Calculated properties

| compound | case | theory | remark | result |
|---|---|---|---|---|
| a-InGaZnO4 (low density, 5.24 g/cc) | Zn atom (neighbours O at 1.92, 2.03 and 2.24 Å; H at 1.67 Å; nearest metal Zn at 2.88 Å; 1.67 Å from the defect) at an O vacancy holding one H (charge -1; as H on metal; the missing O was bonded to 2 In and 2 Zn; nearest metals In at 1.5 Å, In at 2.1 Å, Zn at 2.5 Å, Zn at 2.6 Å and Ga at 3.9 Å) | LAK on r2SCAN geometries | such values missed their lab check; a learned potential made the glass; metals trap two of the electrons, and in HSE06 such forms are almost never as stable as charge +1 | ⁶⁷Zn quadrupolar coupling constant C_Q 24.7 MHz; quadrupole asymmetry parameter η 0.35 |
| 2,2,6,6-tetramethyl-3,5-heptanedione (enol) adsorbed on α-cristobalite SiO2(101) with 2.4 OSiMe3 and 2.4 OH per nm² | molecular adsorbate, areal density 0.61 nm⁻² | r2SCAN+rVV10 | not checked against measurements; one of several forms of this termination | adsorption energy (negative if bound) -0.79 eV |